Ba-Sr-Ni compound BaSrNi6 [No. 166], superlattice, 1/1 stacking; PET-OMat-S (machine-learned potential); bulk modulus 70 GPa
ZnCd5SeSTe4 [P3m1], 1 + 1 superlattice; PET-OMat-S+D3(BJ) (machine-learned potential); V/N 30.9 Å^3/atom
Zr4RhAg [Cmmm]; PET-OMAD-S (machine-learned potential); arithmetic mean of the Voigt and Reuss shear moduli 44.08 GPa; Hill Young's modulus EH 118.1 GPa; highest zone-center phonon frequency of the computed cell 222.0 cm⁻¹; Poisson's ratio νH in the Hill approximation 0.340; longitudinal wave velocity of the polycrystalline aggregate 4.716 km s⁻¹; shear sound speed (polycrystalline) 2.323 km s⁻¹
magnesium yttrium silicide (Mg2YSi2) [No. 139]; HLE17; D(E) averaged from about 0.4 eV below to about 0.4 eV above EF 0.429 states/eV per atom